1. B<sub>3</sub>Al<sub>2</sub>P<sub>5</sub> [C2]: PBE hole effective mass (harmonic mean over directions) 0.321 m₀